{"compound": "Mg3SiTe", "space_group": "#129", "method": "DFT-r2SCAN", "volume [Å³/atom]": 26.3}
{"compound": "CsFe(SO4)2", "space_group": "P-3", "method": "r²SCAN+U", "largest atomic moment [μB]": 4.08, "magnetisation [T]": 0.00, "lead of parallel spins over the best other order [meV per magnetic atom]": -5}